DFT results

At the r2SCAN meta-GGA level, the (110) surface of LiCaMgSiN3 [C2/m] shows a surface energy of 1.41 J/m2.
At the r2SCAN meta-GGA level, PdRhBa₂ [Pmma, orthorhombic] shows a shear modulus of 13 GPa and a Young's modulus of 35 GPa.
According to r2SCAN meta-GGA, a neutral vacancy on the vanadium sublattice in V₂Cr₂Tl₃RbCl₁₂ [Pm, monoclinic] has a change of the net moment by a vacancy of 1 μB.
According to r2SCAN meta-GGA, MoTa₂C₃ [I4/mmm, tetragonal] has a shear modulus of 208 GPa and a Young's modulus of 518 GPa.
According to HSE06 hybrid DFT, BeCu₁₆Y₇O₃₂ [P1, triclinic] has a density of 5.94 g/cm³.
At the r2SCAN meta-GGA level, CsAl3Ge3O11 [P21] shows a formation energy of -2.47 eV/atom.
According to RPBE, the (0 1 2) surface of Zn₂Ni [Pnma, orthorhombic] (remark: on (012), nearest to Ni) has an energy of CO2's fragments side by side in RPBE of -0.40 eV.
According to r2SCAN meta-GGA, PbTi₅C₄ [P6₃/mmc, hexagonal] has a shear modulus of 133 GPa and a Young's modulus of 322 GPa.
According to r²SCAN+U, FeInV2O8 [Pnnm] has a density of 4.34 g/cm³ and an energy above competing phases of 10 meV/atom.
At the RPBE level, the (0 0 1) surface of Nb₄Ta₃B₄C₄ [Immm, orthorhombic] shows an adsorption energy of whole H2O in RPBE of -0.26 eV.
At the r²SCAN+rVV10 level, silver sulphide [I4₁32, cubic] shows a density of 7.27 g/cm³, an energy above competing phases of 11 meV/atom and a cohesive energy of 3.23 eV/atom. Experiment gives Ag2S (P21/c) a cohesive energy of 3.03 eV per atom (heats of formation). Experiment gives Ag2S (acanthite (Ag2S III, monoclinic), P21/c) a density of 7.248 g/cm³ (298 K, X-ray diffraction).
According to r2SCAN meta-GGA, AgVMoO₈Te [P2₁/c, monoclinic] has a density of 4.56 g/cm³ and a cohesive energy of 4.87 eV/atom.
At the r²SCAN+rVV10 level, the (0001) surface of MoCdSrBaO₆ [R-3, rhombohedral] (against: GaAs) (remark: about 1.2 eV more on a face of like energy) shows a semilocal ionisation energy of 5.06 eV and a semilocal electron affinity of 2.31 eV.
At the HSE06 hybrid DFT level, Pd₃Rb₂Se₄ [Fmmm, orthorhombic] shows a calculated band gap of 1.61 eV.
According to r2SCAN meta-GGA, Zn₄Pd₃₀As [Amm2, orthorhombic] has a density of 11.21 g/cm³, an energy above competing phases of 41 meV/atom, a cohesive energy of 3.94 eV/atom and a states at Fermi level of 1.04 per eV per atom.
According to HSE06+D3, Au₃CuSb₄P₈F₄₈ [P1, triclinic] has a calculated band gap with spin-orbit coupling of 4.72 eV, a density of 3.71 g/cm³ and an energy above competing phases of 142 meV/atom.